First-principles data

At the optB88-vdW level, the Fe<sub>Si</sub> defect in ruthenium silicide (Ru<sub>2</sub>Si) (Pnma, No. 62) (1 out of 8) (remark: doubtful: it includes the strain energy of another functional's geometry) shows a substitution energy of 1.28 eV.
According to PBEsol+DMFT, iron nickel sulfide (FeNi<sub>3</sub>S<sub>4</sub>) (P-43m, No. 215) has a largest local d moment surviving at long times in the paramagnet of 0.786 μ_B and a largest instantaneous d-shell moment m<sub>inst</sub> of 1.974 μ_B.
According to PBEsol, intermetallic Zr<sub>2</sub>Sn<sub>2</sub>FeNi (P42<sub>1</sub>2, No. 90) has a D<sub>calc</sub> of 8.530 g cm⁻³, an average distance from each atom to its closest neighbor of 2.571 Å, a lattice constant a of 6.498 Å, a c lattice constant of 4.927 Å and an average Ni nearest-neighbor distance of 2.304 Å.
At the r2SCAN level, the (10-10) surface of BaCoO2 (P3121) (16.4 Å film) shows a magnetization M of 0.75 Bohr magnetons per atom.
According to LDA, a film with its surfaces parallel to the (001) planes of intermetallic Au<sub>5</sub>Zn<sub>2</sub>Ga<sub>2</sub> (roughly 10 angstroms thick, using the ordered phase's crystallographic axes, outermost gold atoms replaced by platinum) has a density of states N(E) averaged over approximately E<sub>F</sub> ± 0.2 eV of 0.238 states/eV per atom.
According to r2SCAN, a (10-10)-oriented surface of zirconium niobium aluminum carbide (ZrNbAlC) (P-3m1, No. 164) (8.3 Å thin film) has a density of states N(E) averaged over approximately E<sub>F</sub> ± 0.2 eV of 0.544 states/eV per atom.
At the PBEsol level, Cu2ScAlSe4 (#42) shows an atomic volume of 22.4 Å3/atom.
According to GFN1-xTB (tight binding), Nb3Se4 (P63/m) has a density of states N(E) averaged over approximately E<sub>F</sub> ± 0.4 eV of 0.993 states/eV per atom.
According to PET-OMat-S (machine-learned potential), intermetallic MnFe<sub>5</sub>Co<sub>2</sub>Ni<sub>2</sub> (P4mm, No. 99) has an elastic tensor component C<sub>44</sub> of 103.3 GPa and a Poisson's ratio ν<sub>H</sub> in the Hill approximation of 0.259.
According to PET-MAD-S 1.6 (machine-learned potential), the neutral V<sub>Ta</sub> defect in La<sub>2</sub>Ta<sub>2</sub>O<sub>5</sub>Se<sub>2</sub> (I4/mmm, No. 139) (33-atom cell, chemical potentials of the pure elements) has a formation energy E<sub>f</sub> of 0.18 eV.
At the PBEsol level, magnesium palladium bismuth antimonide (Mg<sub>4</sub>Pd<sub>6</sub>BiSb) (C2/m, No. 12) shows an atomic volume of 16.8 Å3/atom.
According to PBEsol, MnCo8 (I4/mmm) (remark: without LO-TO splitting) has an ω<sub>max</sub>(Γ) of 277 1/cm.
At the HSE06 level, a neutral Zn vacancy in YZnRhGe2 (I-4m2) (25-atom cell, from the pure elements) (remark: doubtful: it includes the strain energy of another functional's geometry) shows a formation energy E<sub>f</sub> of 0.63 eV.
According to AM05, La<sub>6</sub>AsP<sub>2</sub>Te<sub>3</sub> (P-1, No. 2) has a density of states N(E) averaged over approximately E<sub>F</sub> ± 0.4 eV of 0.418 states/eV per atom.
At the HISS level, 4H(b)-TaSe<sub>2</sub> shows a density of states N(E) averaged over approximately E<sub>F</sub> ± 0.4 eV of 0.447 states/eV per atom.
According to rVV10, an isolated sheet of manganese sulfide (MnS<sub>2</sub>) (P-3m1, No. 164) (1L nanosheet) has a workfunction of 5.86 eV.
According to MACE-MPA-0 (machine-learned potential), Ti2InS (R-3m) has a bulk modulus B<sub>0</sub> of 98 GPa.
At the r2SCAN level, AlGaP2Te4Se4 (P1) shows an effective mass of electrons of 0.62 mₑ.
At the rVV10 level, a sheet of CaGe2P2 (R-3m) (1 layer) shows an ionization energy of 4.74 eV.
At the PBEsol level, Hf substituting for W in Ta3W (P4/mmm) (1 in 8) shows a density of states N(E) averaged over approximately E<sub>F</sub> ± 0.4 eV of 1.098 states/eV per atom.
According to r2SCAN+D3(BJ), an isolated sheet of vanadium tin selenide (VSn<sub>2</sub>Se<sub>6</sub>) (C2/m, No. 12) (1L nanosheet) has a workfunction of 5.86 eV.
According to PBEsol, the Pb<sub>S</sub> defect in orthorhombic InS (1 out of 16) has a substitution energy of 3.01 eV.
According to PBEsol, an intermetallic Ti<sub>4</sub>NiBi<sub>2</sub>(100) slab (I4/mcm, No. 140) (10.5 Å thin film) has a density of states N(E) averaged over approximately E<sub>F</sub> ± 0.2 eV of 1.176 states/eV per atom.
According to PBEsol, an intermetallic FeCu<sub>2</sub>Al<sub>4</sub>(101) slab (I4/mmm, No. 139) (3.8 Å thin film) has a surface energy of 1.69 J m⁻².
At the r2SCAN level, the Ti<sub>Mn</sub> defect in chromium manganese silicide (CrMn<sub>2</sub>Si) (Fm-3m, No. 225) (1 out of 16) shows a density of states N(E) averaged over approximately E<sub>F</sub> ± 0.4 eV of 0.670 states/eV per atom.
At the PBEsol level, the Cd<sub>Pb</sub> defect in lead oxide (PbO<sub>2</sub>) (Pnma, No. 62) (25% Cd-doped) shows a density of states N(E) averaged over approximately E<sub>F</sub> ± 0.4 eV of 0.811 states/eV per atom.
At the r2SCAN+rVV10+SOC level, Pb4SSe3 (Pmm2) shows a calculated largest gap near E<sub>F</sub> of 0.201 eV and a calculated ε(lowest unoccupied) − ε(highest occupied) of 0.201 eV.
According to PBEsol, the Y<sub>Ru</sub> defect in CsCl-type TiRu (1 out of 16) has a density of states N(E) averaged over approximately E<sub>F</sub> ± 0.4 eV of 0.495 states/eV per atom.
According to PBEsol+DMFT, the neutral Ag<sub>Al</sub> defect (next to 8 Al and 4 Ti) in intermetallic TiAgCuAl<sub>9</sub> (P4mm, No. 99) (24-site supercell) has a largest local d moment surviving at long times in the paramagnet of 0.198 μ_B and a largest instantaneous d-shell moment m<sub>inst</sub> of 1.680 μ_B.
According to LDA, MoRu3Al2 (P4/mmm) (remark: doubtful: it includes the strain energy of another functional's geometry) has an E<sub>form</sub> of -0.45 eV/atom.
At the EV93 level, silver copper aluminum selenide (Ag<sub>2</sub>CuAlSe<sub>4</sub>) (I-4, No. 82) shows a density of states N(E) averaged over approximately E<sub>F</sub> ± 0.4 eV of 0.622 states/eV per atom.
According to MS0, Ti<sub>4</sub>Pt<sub>4</sub>AlInSb<sub>2</sub> (I-4, No. 82) has an atomic volume of 19.1 Å3/atom.